DFT results

formula	symmetry	theory	density of electronic states g(E) within roughly 0.2 eV on either side of the Fermi level [states/eV per atom]
LiPtGa	P6_3/mmc	optB88-vdW	0.320